Calculated properties

formula, symmetry, method, remark, V/N [Å3/atom]
tetragonal B4P3Sb, "I-42m, #121", PBEsol, doubtful: it relaxed to a cell whose proportions differ from the given one's by over 8%, 12.9
orthorhombic InB4Sb5, "Imm2, #44", SevenNet-l3i5 (machine-learned potential), -, 20.8